Calculated properties

In2GeTe in I-42d by r2SCAN with spin-orbit coupling → E_inv (r2SCAN, negative for inverted bands) 0.09 eV
NaCl-type hafnium monocarbide by r2SCAN with spin-orbit coupling → E_inv (r2SCAN, negative for inverted bands) -1.76 eV
cherepanovite (rhodium monoarsenide) by r2SCAN with spin-orbit coupling → E_inv (r2SCAN, negative for inverted bands) -0.57 eV
Ga8SbAs7 in F-43m by r2SCAN with spin-orbit coupling → E_inv (r2SCAN, negative for inverted bands) 0.48 eV